When the band of the umbrella of CH3 bonded to C (one mode per cell) at the reacting site after the step Si-H* + Si(nPr)Cl3 → Si-Si(nPr)Cl2* + HCl on H–Si(100)(2×1) with one Si–H bond per dimer atom (1.2 nm² cell) is calculated with r2SCAN+rVV10 (remark: not checked against measurements; the product may have lower forms), the IR intensity per cell from the dynamic dipole normal to the surface is 2.4 km/mol.
When the band of the rock of CH2 bonded to two C (mixed with the rock of CH3 bonded to C; one mode per cell) at the reacting site after the step O-H* + Ru(EtCp)(dmpd) → O-Ru(EtCp)* + Hdmpd (dmpd = 2,4-dimethylpentadienyl) on hydroxylated monoclinic HfO2(-111), with 2.3 terminal OH and 2.3 bridging OH per nm² (1.3 nm² cell) is calculated with r2SCAN+rVV10 (remark: not checked against measurements; the product may have lower forms), the IR intensity per cell from the dynamic dipole normal to the surface is 1.1 km/mol.
When the band of the Si-O stretch of OH bonded to Si (mixed with the bend of OH bonded to Si; the lower in wavenumber of 2 such; one mode per cell) at the reacting site after the step O-H* + Si(nPr)Cl3 → O-Si(nPr)Cl2* + HCl on amorphous SiO2 surface with 4.1 OH groups per nm² (1.5 nm² cell) is calculated with rev-vdW-DF2 (remark: not checked against measurements; one small patch, and a learned potential made the glass; the product may have lower forms), the IR intensity per cell from the dynamic dipole normal to the surface is 40 km/mol.
When the band of the symmetric C-H stretch of CH3 bonded to N (2 modes per cell) at the reacting site after the step N-Hf(NH2)(NMe2)2* + NH3 → N-Hf(NH2)2(NMe2)* + HNMe2 (earlier: Hf(NMe2)4 binds at N-H and loses NMe2 as HNMe2, then NH3 replaces the grafted group's NMe2 with NH2, releasing HNMe2) on β-Si3N4(0001) with 6.0 NH2 and 6.0 NH per nm² (1.5 nm² cell) is calculated with r2SCAN+rVV10 (remark: not checked against measurements; the product may have lower forms), the IR intensity per cell from the dynamic dipole normal to the surface is 25 km/mol.
When the band of the symmetric Si-Cl stretch of Cl bonded to Si (mixed with the motion of the slab's own bonds; one mode per cell) at the reacting site after the step O-H* + SiCl4 → O-SiCl3* + HCl on hydroxylated α-Al2O3(0001), with 15.3 bridging OH per nm² (1.4 nm² cell) is calculated with rev-vdW-DF2 (remark: not checked against measurements; the product may have lower forms; less sure, as it couples to atoms that were held), the IR intensity per cell from the dynamic dipole normal to the surface is 32 km/mol.
When the band of the C-O stretch of O bonded to C and Ru (the higher in wavenumber of 2 such; one mode per cell) at the reacting site before the step W(CO)5* → W(CO)4* + CO* (earlier: W(CO)6 dissociates at its bond to CO) on bare Ru(0001) (1.0 nm² cell) is calculated with rev-vdW-DF2 (remark: not checked against measurements), the IR intensity per cell from the dynamic dipole normal to the surface is 1.3 km/mol.
When the band of the bend of OH bonded to Ga and In (the 2nd highest in wavenumber of 4 such; one mode per cell) at the reacting site before the step O-H* + O-WF5* → (O)2WF4* + HF (earlier: WF6 binds at O-H and loses F as HF) on amorphous InGaZnO4 surface with 6.9 OH groups per nm² (1.2 nm² cell) is calculated with rev-vdW-DF2 (remark: not checked against measurements; one small patch, and a learned potential made the glass), the IR intensity per cell from the dynamic dipole normal to the surface is 1.5 km/mol.